First-principles data

DFT (PBEsol) run on monoclinic Ti4W3IrSi8 in Pm, no. 6, +3% uniaxial strain along [010] finished: maximum distance from Ir to its first-shell neighbors = 2.629 Å, average transverse strain = -0.962 %
r2SCAN meta-GGA run on orthorhombic W6Ir5Pt in Pmm2, no. 25 finished: maximum distance from Ir to its first-shell neighbors = 2.818 Å